First-principles data

With G₀W₀@r2SCAN + r2SCAN relaxation energies, we obtain for interstitial Si in zinc-blende GaP (F-43m) (remark: a lower state may be missing; the guest may have taken a host atom's site; not converged with the cell's size; not checked against measurements) a trap level Et − Ev (2+/0) of 1.22 eV and a trap level Et − Ev (0/−) of 1.72 eV.
With HSE06 on r2SCAN+rVV10 geometries, we obtain for aluminum-doped tetragonal Hf₀.₅Zr₀.₅O₂ (space group P42/nmc) with Al on 6.25% of its cation sites and compensating vacancies on 1.56% of its O sites (clamped to the polar phase's (111) plane at -3% biaxial strain, in its own lowest orientation, one quasi-random Hf15Zr15Al2O63 cell) (remark: not checked against measurements; the tetragonal cell is distorted, and is tetragonal only on average) a computed energy band gap (counting any defect levels) of 5.7 eV.
Calculations on MoSi₂ (I4/mmm) (C11b structure, under a constant hydrostatic pressure of 8 GPa, in tension along [001], other stresses relaxed, stress and strain counted from the hydrostatic state) with r2SCAN (remark: past the first instability in r2SCAN) yield a [100] lateral strain at a longitudinal tensile strain of 12.5% of -2.3 %, a [100] lateral strain at a longitudinal tensile strain of 15% of -2.7 %, a [100] lateral strain at a longitudinal tensile strain of 17.5% of -3.0 %, a [100] lateral strain at a longitudinal tensile strain of 20% of -3.4 %, a [100] lateral strain at a longitudinal tensile strain of 22.5% of -3.7 % and a [100] lateral strain at a longitudinal tensile strain of 25% of -4.2 %.
Calculations on [As(H₃SiO₄)(OH)₂] in water (trigonal pyramidal, singlet, ligand bound by 1 O, protonated at O ×3; ligand, in any protonation state: silicate) with B3LYP-D4/C-PCM with no outer waters yield a highest harmonic frequency of 3811 cm^-1.
With transition-state theory on rev-vdW-DF2//r2SCAN+rVV10, we obtain for the reaction N-H* + Ru(tmm)(CO)3 → N-Ru(CO)3(tmm·H)* (Ru(tmm)(CO)3 = tricarbonyl(trimethylenemethane)ruthenium) at a full inhibitor layer of butanal (bound by butanal → C4H8O*; 0.9 per nm²) on amorphous Si₃N₄ with surface densities of 4.3 NH₂ and 4.3 NH per nm² (1.16 nm² cell, gas at 10 Pa) (remark: not checked against measurements; from a constrained structure, not a true saddle; its edge-sharing tetrahedra may be unusually reactive; one patch of a glass that a learned potential made; the slab has a lower form; the true top may be higher; with estimated vibrations) an Arrhenius Ea of the reaction from the adsorbed state at 250 °C of 0.93 eV, a base-10 logarithm of the unimolecular rate constant from the adsorbed state in s⁻¹ at 250 °C of 4.2, a log10 of the rate constant of the reverse reaction in s⁻¹ at 250 °C of 7.8 and a log10 of the site-normalised forward rate (s⁻¹) at 250 °C, reverse step neglected of -4.2.
Calculations on P_Si in hafnon (HfSiO₄) (net spin 1 μB at charge -2 and 0 μB at charge -3) with r2SCAN (remark: one charge is never the lowest (negative U); it has rearranged away from the named sites; such energies were too low in their lab check) yield a vertical optical transition energy for electron ionization at q = -3 of 3.05 eV and a vertical emission energy for recombination of a valence band hole with the defect in charge state -3 of 2.94 eV.
With transition-state theory on r2SCAN+rVV10, we obtain for the reaction O-H* + WF6 → O-WF5* + HF at a full inhibitor layer of acetic acid (bound by AcOH + OH* → C2H3O2* + H2O; 3.4 per nm²) on amorphous SiO2 with 4.1 OH per nm² (1.45 nm² cell, gas at 10 Pa) (remark: not checked against measurements; one patch of a glass that a learned potential made; the slab has a lower form; with estimated vibrations) a log10 of the net rate per site in s⁻¹ at 250 °C, ignoring competing reactions of -14.9, a log10 of the net rate per site in s⁻¹ at 400 °C, ignoring competing reactions of -11.8 and a log10 of the net rate per site in s⁻¹ at 550 °C, ignoring competing reactions of -9.8.
Calculations on Fᵢ in Mo₃Al (Pm3̄n) (most stable site, F taken from HF with release of H2) with PBEsol on rescaled r2SCAN geometries (remark: not checked against measurements) yield a solution energy E_sol excluding zero-point energy of 4.13 eV and a solution energy E_sol with r²SCAN ZPE of 4.10 eV.
Calculations on the reaction Cu* + Hhfac(g) + PMe3(g) → Cu(hfac)(PMe3)(g) + 0.5 H2(g) at the added Cu atom (originally bonded to 3 Cu) on Cu(111) with an adatom (1.37 nm² cell) with RPBE//r2SCAN+rVV10 (remark: not checked against measurements) yield an overall ΔE per removed atom of -0.87 eV.
Calculations on a C atom (in CH3; bonded to 3 H, and to Al of the surface) of reacted GaMe3 (split into C2H6Ga (on F) and CH3 (on Al)) on a-Al₂O₃ with F coverage of 7.2 nm⁻² (coverage 0.90 per nm²) with PBEsol ΔSCF on r2SCAN+rVV10 geometries (remark: not checked against measurements; one small patch, and a learned potential made the glass; the surface is metastable, as it has a lower form; other products may be lower) yield a shift in carbon 1s binding energy from that of carbon bonded to 3 H and Ga in trimethylgallium vapour of 0.19 eV.
Calculations on a free-standing (100) slab of antipolar orthorhombic (Pbca) ZrO₂ with 6 cation layers (indexed on a 10.1 × 5.3 × 5.1 Å cell, with 2 H2O taken up on each face per 27 Å² cell) with r2SCAN+rVV10 (remark: not checked against measurements; sensitive to the arrangement of H; the k-mesh can miss a band edge) yield a mean electron affinity χ of the two faces, referenced to the bulk conduction band minimum of 2.97 eV.
With ωB97M-V//ωB97X-D3(BJ), we obtain for gas-phase F atom loss from SeF⁺ to form Se⁺ (remark: not checked against measurements) a ΔE_diss(0 K) of 3.35 eV.
Calculations on the surface reaction CH₃CH(CH₃)NC(CH₃)(O)NCH(CH₃)CH₃* + O* ⟶ CH₃CH(CH₃)NC(CH₃)(O)NC(CH₃)CH₃* + OH* on the Co(0001) slab with RPBE//rev-vdW-DF2 (remark: not checked against measurements) yield a reaction energy relative to isolated adsorbed species, without coadsorbate interactions of -0.27 eV.
Calculations on B at the Ru(0001)/N-terminated WC-type TaN(0001) coincidence interface (one solute atom per 1.01 nm², matched at 16:13 surface cells, rotated by 13.9°, TaN strained by 2.2% and 2.2%) with r2SCAN (remark: not checked against measurements; an idealized interface, with no sites tried inside the TaN; the fracture surfaces are metastable) yield an energy to move a solute from an interstitial site in bulk Ru to the Ru fracture surface (negative if bound) of -1.16 eV.
Calculations on an O atom (bonded to 1 In and 2 Ga at 1.81 to 2.15 Å) in amorphous InGaZnO4 of low density (5.53 g/cm³) (defect-free, quenched sample 7) with LAK on r2SCAN geometries (remark: such values missed their lab check; a learned potential made the glass) yield a ¹⁷O C_Q of 5.13 MHz.
With HSE06 on r2SCAN+rVV10 geometries, we obtain for a substrate-free Hf₀.₅Zr₀.₅O₂ film with a thickness of 2 cation layers, cut parallel to the (010) plane of the polar Pca21 crystal (polar axis c, Hf and Zr in alternate planes, with 2 H2O taken up on each face per 27 Å² cell) (remark: not checked against measurements; sensitive to the arrangement of H) a vacuum-level difference ΔE_vac between the two sides (absolute value) of 0.00 eV.
With CCSD(T)//ωB97X-D3(BJ), we obtain for gaseous MoMe3 (name: trimethylmolybdenum) (remark: not checked against measurements) a vertical ionisation energy (VIE) of 7.72 eV, an IE_ad of 7.50 eV and a vertical electron affinity (VEA) of 0.26 eV.
Calculations on the aqueous half-reaction [VOCl2(H2O)3]⁺ + e⁻ ⇌ [VOCl2(H2O)3] with ωB97M-V/SMD//B3LYP-D4 with 12 explicit outer waters (remark: the method's mean absolute error on like measurements is 0.19 V) yield an E°_red (vs. SHE) of 1.85 V.
With r2SCAN + Boltzmann transport with a constant mean free path, we obtain for K (Fm3̄m) (r2SCAN structure) (remark: this method missed its lab check) an ordinary low-field Hall coefficient RH at 295 K (negative for electrons) of -4.80 ×10⁻¹⁰ m³/C.
Calculations on one NO molecule in hydrogenated amorphous silicon carbonitride (a-SiCN:H, 21 at.% H, Si₄₆N₃₂C₂₆H₂₈ cell) (at one cell's bottleneck, in a ring of 11 Si, 7 C and 4 N atoms, centred 1.89 Å from the nearest atom of the undisturbed glass, closest contact O to H 2.05 Å) with r2SCAN on r2SCAN+rVV10 geometries (remark: not checked against measurements; the glass is a bond-switching model; the search can miss sites where the gas takes an electron or reacts; for the intact gas, which may also react with the glass) yield an activation energy of permeability (peak of the lowest-barrier path across the glass, gas-phase reference) of 0.56 eV and a diffusion barrier (highest point on the lowest-barrier path through the glass, relative to the lowest-energy site) of 0.66 eV.
With ωB97M-V//ωB97X-D3(BJ), we obtain for gaseous MgBr(NH2) (name: amidobromomagnesium) an E(cation//cation) − E(cation//neutral) of -0.29 eV and an anion relaxation energy (E_relaxed − E_neutral geometry) of -0.41 eV.
With ωB97M-V/SMD//B3LYP-D4, we obtain for the aqueous-phase hydrolysis of the Si-O linkage by water in the SiF₃-OSiH₃ cluster representing SiO₂ (3 further explicit waters, in pure water, associative path) (remark: this method missed its lab check; the change with temperature is unreliable) a free energy of activation ΔG_act (80 °C, max. rise from reactants or any prior minimum) of 36.1 kJ mol⁻¹, a per-bond log10 TST rate (rate in s⁻¹) in water alone at T = 80 °C of 7.5, a free energy of activation ΔG_act (160 °C, max. rise from reactants or any prior minimum) of 48.5 kJ mol⁻¹ and a per-bond log10 TST rate (rate in s⁻¹) in water alone at T = 160 °C of 7.1.
With rev-vdW-DF2, we obtain for cyclo[C(CH3)CH2CH2CHCH] adsorbed on Sc/Si-terminated ScSi(010) (axes c < a < b) (remark: this method missed its lab check; the program warned about an electronic state) a formation energy relative to CH₄(g) and H₂(g) of 4.54 eV.
With ωB97M-V//ωB97X-D3(BJ), we obtain for loss of F⁻ from gaseous AsF₅⁻ to give AsF₄ (remark: not checked against measurements; unsure, as CCSD(T) disagrees) a ΔE_diss(0 K) of 3.59 eV.